First-principles data

1. m-ZrO$_{2}$, complex formed by a germanium-for-zirconium substitution and a vacancy on the oxygen sublattice, charge -1, spin 1/2, on the O site with 3 Zr at a mean 2.09 Å, about C1 symmetry, nucleus: Zr with 6 O at 2.04 to 2.28 Å, 2.89 Å from the atom with the most spin: PBEsol on HSE06 geometries (remark: the isotropic part lacks core polarization) axial hyperfine parameter b of ⁹¹Zr (defined by A∥ = a + 2b) -10.8 MHz